Task: estimate the scalar-relativistic MP2 result for an isolated neutral Ge–Pb atom pair (lowest electronic state found, spin-unrestricted) (remark: unlike r2SCAN's).
Answer: number of excess majority-spin electrons at a distance of 2 Å 0.00

Q: What does scalar-relativistic LDA give for an isolated neutral Fe–Ge atom pair (lowest electronic state found, spin-unrestricted) (remark: unlike r2SCAN's)?
A: The number of excess majority-spin electrons at a distance of 1 Å is 0.00 and the number of excess majority-spin electrons at a distance of 1.2 Å is 0.00.

Q: What does scalar-relativistic r2SCAN give for an isolated neutral Ba–Au atom pair (lowest electronic state found, spin-unrestricted)?
A: The number of excess majority-spin electrons at a distance of 0.9 Å is 1, the number of excess majority-spin electrons at a distance of 1 Å is 1, the number of excess majority-spin electrons at a distance of 1.1 Å is 1, the number of excess majority-spin electrons at a distance of 1.2 Å is 1, the number of excess majority-spin electrons at a distance of 1.3 Å is 1 and the number of excess majority-spin electrons at a distance of 1.4 Å is 1.

Q: What does scalar-relativistic LDA give for an isolated neutral Ga–Pd atom pair (lowest electronic state found, spin-unrestricted) (remark: unlike r2SCAN's)?
A: The number of excess majority-spin electrons at a distance of 0.5 Å is 1, the number of excess majority-spin electrons at a distance of 0.9 Å is 1 and the number of excess majority-spin electrons at a distance of 1 Å is 1.

Task: estimate the scalar-relativistic LDA result for an isolated neutral Ne–Nb atom pair (lowest electronic state found, spin-unrestricted) (remark: unlike r2SCAN's).
Answer: number of excess majority-spin electrons at a distance of 1.4 Å 3 and number of excess majority-spin electrons at a distance of 1.5 Å 3

Task: estimate the scalar-relativistic r2SCAN result for an isolated pair of neutral Si and Ba atoms (lowest electronic state found, spin-unrestricted).
Answer: number of excess majority-spin electrons at a distance of 0.6 Å 2, number of excess majority-spin electrons at a distance of 0.7 Å 4, number of excess majority-spin electrons at a distance of 0.8 Å 4, number of excess majority-spin electrons at a distance of 0.9 Å 4, number of excess majority-spin electrons at a distance of 1 Å 4 and number of excess majority-spin electrons at a distance of 1.1 Å 0.00

Task: estimate the scalar-relativistic MP2 result for an isolated pair of neutral Al and Ir atoms (lowest electronic state found, spin-unrestricted) (remark: unlike r2SCAN's).
Answer: number of excess majority-spin electrons at a distance of 0.6 Å 0.00 and number of excess majority-spin electrons at a distance of 1.6 Å 0.00

Q: What does scalar-relativistic r2SCAN give for an isolated neutral S–Rb atom pair (lowest electronic state found, spin-unrestricted)?
A: The number of excess majority-spin electrons at a distance of 0.5 Å is 3, the number of excess majority-spin electrons at a distance of 0.6 Å is 3, the number of excess majority-spin electrons at a distance of 0.7 Å is 3, the number of excess majority-spin electrons at a distance of 0.8 Å is 3, the number of excess majority-spin electrons at a distance of 0.9 Å is 1 and the number of excess majority-spin electrons at a distance of 1 Å is 1.

Task: estimate the scalar-relativistic r2SCAN result for an isolated pair of neutral Ca and As atoms (lowest electronic state found, spin-unrestricted).
Answer: number of excess majority-spin electrons at a distance of 0.5 Å 3, number of excess majority-spin electrons at a distance of 0.6 Å 3, number of excess majority-spin electrons at a distance of 0.7 Å 3, number of excess majority-spin electrons at a distance of 0.8 Å 3, number of excess majority-spin electrons at a distance of 0.9 Å 1 and number of excess majority-spin electrons at a distance of 1 Å 1

Task: estimate the scalar-relativistic ωB97M-V result for an isolated neutral Ne–Te atom pair (lowest electronic state found, spin-unrestricted) (remark: unlike r2SCAN's).
Answer: number of excess majority-spin electrons at a distance of 0.3 Å 0.00

Task: estimate the scalar-relativistic ωB97M-V result for an isolated neutral N–La atom pair (lowest electronic state found, spin-unrestricted) (remark: unlike r2SCAN's).
Answer: number of excess majority-spin electrons at a distance of 0.5 Å 0.00 and number of excess majority-spin electrons at a distance of 0.8 Å 0.00

Q: What does scalar-relativistic MP2 give for an isolated neutral Cl–Fe atom pair (lowest electronic state found, spin-unrestricted) (remark: less sure, as one determinant describes the pair poorly; unlike r2SCAN's)?
A: The number of excess majority-spin electrons at a distance of 1.8 Å is 5.